monoclinic Zr4FeNiBi2 (space group #6)
functional: GGA-PBEsol
DOS near E_F (about ±0.2 eV): 0.790 states/eV per atom

Pb2SSe, two-dimensional crystal, in-plane ε_xx = ε_yy = +0.8%
functional: LDA
calculated bandgap energy: 1.2 eV

tetragonal RuCoCuAl (space group #99)
functional: r²SCAN
atomic volume: 12 Å³/atom

monoclinic C6H3Cl3 (space group #15), -2.4% equibiaxial strain in (001)
functional: HSE06+D3
maximum first-shell bond length around hydrogen: 1.081 Å
out-of-plane strain normal to (001): 2.808 %